Calculated properties

compound, case, method, mean density of states in a window of roughly ±0.2 eV centred on EF [states/eV per atom]
Ni4Au2Si7, "(001) film, about 8 Å thick, with Pt for the outermost Ni", LDA, 0.387